[r²SCAN] substitutional silver impurity at the Σ5 (210)[001] symmetric tilt grain boundary in face-centered cubic copper, one silver atom for every 0.14 nm² of grain boundary, elongated normal to it at 0 K with transverse dimensions constrained, 30-site bicrystal of least width 3.6 Å, boundaries separated by 12 Å, strain based on the clean bicrystal's length, positive values tensile (remark: not fully relaxed): normal stress (at 18.75% strain) = 10.9 GPa, normal stress (at 19.5% strain) = 10.6 GPa, normal stress (at 21% strain) = 10.3 GPa
[RPBE] Pb occupying Al lattice sites at the Σ7 (321)[-111] symmetric tilt grain boundary in fcc Al, one lead atom for every 0.30 nm² of grain boundary, elongated normal to it at 0 K with transverse dimensions constrained, 52-site bicrystal of least width 4.9 Å, boundaries separated by 14 Å, strain based on the clean bicrystal's length, positive values tensile (remark: not fully relaxed): normal stress (at 21% strain) = 3.6 GPa, normal stress (at 24% strain) = 3.4 GPa
[GGA-PBEsol] perfect crystal of hcp Ru, uniaxial tensile strain perpendicular to (20-21) at 0 K, no Poisson contraction or shear, minimal cell precluding slip, positive in tension: normal stress (at 30% strain) = 44.5 GPa
[GGA-PBEsol] interstitial N at the Σ5 (310)[001] symmetric tilt grain boundary in bcc Mo, one nitrogen atom for every 0.31 nm² of grain boundary, elongated normal to it at 0 K with transverse dimensions constrained, 52-site bicrystal of least width 5.2 Å, boundaries separated by 13 Å, strain based on the clean bicrystal's length, positive values tensile (remark: a rearranged structure's, as it has already given way in part): normal stress (at 9% strain) = 22.6 GPa, normal stress (at 12% strain) = 28.6 GPa, normal stress (at 12.75% strain) = 29.4 GPa, normal stress (at 13.5% strain) = 24.1 GPa
[r²SCAN] Zr substituting for Ni at the Σ5 (310)[001] symmetric tilt grain boundary in CsCl-type NiAl, one zirconium atom for every 0.52 nm² of grain boundary, elongated normal to it at 0 K with transverse dimensions constrained, 112-site bicrystal of least width 5.7 Å, boundaries separated by 13 Å, strain based on the clean bicrystal's length, positive values tensile: normal stress (at 0% strain) = -5.1 GPa, normal stress (at 3% strain) = 2.2 GPa, normal stress (at 6% strain) = 7.7 GPa, normal stress (at 9% strain) = 12.2 GPa, normal stress (at 12% strain) = 15.8 GPa, normal stress (at 15% strain) = 18.2 GPa
[GGA-PBEsol] K occupying Au lattice sites at the Σ7 (321)[-111] symmetric tilt grain boundary in fcc Au, one potassium atom for every 0.32 nm² of grain boundary, elongated normal to it at 0 K with transverse dimensions constrained, 44-site bicrystal of least width 5.1 Å, boundaries separated by 12 Å, strain based on the clean bicrystal's length, positive values tensile: normal stress (at 0% strain) = -4.3 GPa, normal stress (at 3% strain) = 1.1 GPa, normal stress (at 6% strain) = 2.5 GPa
[GGA-PBEsol] (103)[010] symmetric tilt grain boundary in C11b MoSi2, stretched perpendicular to the GB plane at 0 K, in-plane lattice parameters fixed, bicrystal of 36 sites, 3.2 Å minimum width, GBs 12 Å apart, energy cutoff of 450 eV, strain measured from the undoped bicrystal length, tension taken as positive: normal stress (at 0% strain) = -0.7 GPa, normal stress (at 3% strain) = 11.7 GPa, normal stress (at 6% strain) = 21.0 GPa, normal stress (at 9% strain) = 27.2 GPa, normal stress (at 12% strain) = 31.8 GPa, normal stress (at 13.5% strain) = 33.5 GPa